Sn2SbCl (space group #166), (11-20) surface plane, 9.0-Å-thick slab by DFT-PBE -> ⟨d_NN⟩ 2.871 Å, film thickness (nucleus to nucleus) 7.265 Å, minimum nearest-neighbour distance 2.779 Å
Ni3Sn2Sb2 (space group C2/m), (001) surface, 5.1 Å film by DFT-PBEsol -> ⟨d_NN⟩ 2.520 Å, film thickness (nucleus to nucleus) 3.018 Å, minimum nearest-neighbour distance 2.495 Å
CoNiGeSi (space group #31), (010) surface plane, 5.3-Å-thick slab by DFT-PBE -> ⟨d_NN⟩ 2.349 Å, film thickness (nucleus to nucleus) 4.615 Å, minimum nearest-neighbour distance 2.312 Å
GeSi3C3Sn (space group #156), (11-20) surface plane, 5.0-Å-thick slab by DFT (LDA) -> ⟨d_NN⟩ 1.911 Å, film thickness (nucleus to nucleus) 4.754 Å, minimum nearest-neighbour distance 1.690 Å
MnPd2Li (space group #225), (110) surface plane, 8.5-Å-thick slab by DFT-PBEsol -> ⟨d_NN⟩ 2.571 Å, film thickness (nucleus to nucleus) 7.108 Å, minimum nearest-neighbour distance 2.521 Å
HfZrSe2Te2 (space group #10), two-dimensional (2D) nanosheet, 2 ML by PBE+D3(BJ) -> ⟨d_NN⟩ 2.742 Å, thickness d from the bottommost to the topmost atom 10.23 Å, average interlayer spacing 6.452 Å
In (space group I4/mmm), (001) surface, 14.0 Å film by DFT-PBEsol -> ⟨d_NN⟩ 3.210 Å, film thickness (nucleus to nucleus) 12.21 Å, minimum nearest-neighbour distance 3.178 Å
InAlBi2 (space group Amm2), (010) surface, 6.0 Å film by DFT-PBEsol -> ⟨d_NN⟩ 2.890 Å, film thickness (nucleus to nucleus) 3.933 Å, minimum nearest-neighbour distance 2.825 Å
PtSi2C2Sn (space group #44), (010) surface plane, 4.8-Å-thick slab by DFT-PBE -> ⟨d_NN⟩ 1.977 Å, film thickness (nucleus to nucleus) 3.675 Å, minimum nearest-neighbour distance 1.779 Å
Nb2PdS6, sheet by DFT-PBEsol -> ⟨d_NN⟩ 2.390 Å, thickness d from the bottommost to the topmost atom 3.662 Å, cell parameter a 3.226 Å, b-axis lattice constant 17.94 Å, Nb–neighbour distance averaged over the 7 closest atoms 2.489 Å
AuBe (space group P213), (001) surface, 9.3 Å film by DFT-PBEsol -> ⟨d_NN⟩ 2.381 Å, film thickness (nucleus to nucleus) 7.635 Å, minimum nearest-neighbour distance 2.322 Å
In2GaPAs2 (space group #156), (11-20) surface plane, 4.2-Å-thick slab by DFT-PBE -> ⟨d_NN⟩ 2.481 Å, film thickness (nucleus to nucleus) 2.889 Å, minimum nearest-neighbour distance 2.351 Å
ScBN2 (space group C2/m), (001) surface, 4.9 Å film by DFT-PBE -> ⟨d_NN⟩ 1.663 Å, film thickness (nucleus to nucleus) 2.875 Å, minimum nearest-neighbour distance 1.435 Å
ScTaRu2Si2 (space group #31), (100) surface plane, 8.0-Å-thick slab by DFT-PBE -> ⟨d_NN⟩ 2.475 Å, film thickness (nucleus to nucleus) 6.173 Å, minimum nearest-neighbour distance 2.336 Å
ScAuGe (space group P63mc), (11-20) surface, 6.5 Å film by DFT-PBEsol -> ⟨d_NN⟩ 2.687 Å, film thickness (nucleus to nucleus) 4.915 Å, minimum nearest-neighbour distance 2.582 Å
wurtzite mercury telluride, (10-10) surface plane, 12.0-Å-thick slab by DFT-PBEsol -> ⟨d_NN⟩ 2.773 Å, film thickness (nucleus to nucleus) 9.794 Å, minimum nearest-neighbour distance 2.711 Å
TiMoSi2 (space group #11), (010) surface plane, 9.9-Å-thick slab by DFT-PBEsol -> ⟨d_NN⟩ 2.453 Å, film thickness (nucleus to nucleus) 8.096 Å, minimum nearest-neighbour distance 2.384 Å
AsSbSe2Te (space group R3m), sheet, 2 layers by PBE+D3(BJ) -> ⟨d_NN⟩ 2.776 Å, thickness d from the bottommost to the topmost atom 16.32 Å, average interlayer spacing 9.386 Å
Co2PBr (space group #187), (11-20) surface plane, 6.4-Å-thick slab by DFT-PBEsol -> ⟨d_NN⟩ 2.194 Å, film thickness (nucleus to nucleus) 5.880 Å, minimum nearest-neighbour distance 2.121 Å
KAg3Se2 (space group #12), (110) surface plane, 8.5-Å-thick slab by DFT-PBE -> ⟨d_NN⟩ 2.638 Å, film thickness (nucleus to nucleus) 8.608 Å, minimum nearest-neighbour distance 2.495 Å
ordered TaW0.5Mo1.5 (space group #38), (010) surface plane, 9.2-Å-thick slab by DFT-PBE -> ⟨d_NN⟩ 2.730 Å, film thickness (nucleus to nucleus) 6.986 Å, minimum nearest-neighbour distance 2.696 Å
NaAu2CdGe2 (space group #44), (100) surface plane, 6.4-Å-thick slab by DFT-PBE -> ⟨d_NN⟩ 2.689 Å, film thickness (nucleus to nucleus) 4.977 Å, minimum nearest-neighbour distance 2.545 Å
MnP2SnS6 (space group #5), two-dimensional (2D) nanosheet, 2 ML by rev-vdW-DF2 -> ⟨d_NN⟩ 2.189 Å, thickness d from the bottommost to the topmost atom 9.861 Å, average interlayer spacing 6.494 Å
magnesium metasilicate (MgSiO3) (space group #12), (100) surface plane, 12.6-Å-thick slab by DFT-PBE -> ⟨d_NN⟩ 1.718 Å, film thickness (nucleus to nucleus) 12.13 Å, minimum nearest-neighbour distance 1.604 Å
Mg3Cd (space group P63/mmc), (10-10) surface, 10.9 Å film by DFT-PBE -> ⟨d_NN⟩ 3.076 Å, film thickness (nucleus to nucleus) 8.886 Å, minimum nearest-neighbour distance 3.073 Å
IrCu (space group P-6m2), (11-20) surface, 6.6 Å film by DFT-PBEsol -> ⟨d_NN⟩ 2.533 Å, film thickness (nucleus to nucleus) 5.066 Å, minimum nearest-neighbour distance 2.519 Å
fcc cobalt, (001) surface plane, 3.5-Å-thick slab by DFT-PBE -> ⟨d_NN⟩ 2.373 Å, film thickness (nucleus to nucleus) 1.593 Å, minimum nearest-neighbour distance 2.373 Å
ordered Cd0.25Mg0.75O (space group #8), (010) surface plane, 8.4-Å-thick slab by DFT-PBE -> ⟨d_NN⟩ 1.976 Å, film thickness (nucleus to nucleus) 7.101 Å, minimum nearest-neighbour distance 1.903 Å
C49 hafnium disilicide (space group #63), (100) surface plane, 5.5-Å-thick slab by DFT-PBEsol -> ⟨d_NN⟩ 2.530 Å, film thickness (nucleus to nucleus) 3.820 Å, minimum nearest-neighbour distance 2.335 Å
PtGa, slab cut parallel to the (110) plane, ≈10 Å thick, Ga → Mg substitution at the outermost Ga sites by DFT-PBEsol -> ⟨d_NN⟩ 2.519 Å, thickness d from the bottommost to the topmost atom 9.962 Å, distance from a substituted site to the nearest host atom in the film 2.638 Å
FeNiB2 (space group #26), (010) surface plane, 11.7-Å-thick slab by DFT-PBEsol (remark: doubtful) -> ⟨d_NN⟩ 1.929 Å, film thickness (nucleus to nucleus) 10.53 Å, minimum nearest-neighbour distance 1.709 Å
BiInSe2Te (space group #160), two-dimensional (2D) nanosheet, 3 ML by PBE+D3(BJ) -> ⟨d_NN⟩ 2.877 Å, thickness d from the bottommost to the topmost atom 25.74 Å, average interlayer spacing 9.487 Å